Crystal	Symmetry	System	Functional	Remark	Lowest resonant phonon-scattering frequency, sharp or broad, from the scattering phase shifts [THz]
rhombohedral ZnInGaO4 (IGZO)	R3m, rhombohedral	erbium replacing gallium (Er_Ga), modeled as ordered, uncharged defect	r2SCAN + T-matrix	not checked against measurements; the real, disordered material conducts heat much less well	2.4